DFT results

Q: What does SevenNet-0 (machine-learned potential) give for Sn2GeSi5 (P-42m, tetragonal) (remark: without LO-TO splitting)?
A: The ω_max(Γ) is 390 cm⁻¹.

Task: estimate the r2SCAN result for Sc2Pd2PBiO2 (P4mm, tetragonal) (remark: without LO-TO splitting).
Answer: ω_max(Γ) 549 cm⁻¹